1. Al9 Fe3 La2 (No. 15): DFT-r2SCAN product of resistivity and electron mean free path along the least favourable axis 43.7 ×10⁻¹⁶ Ω m², transport spin polarization Pt 7 %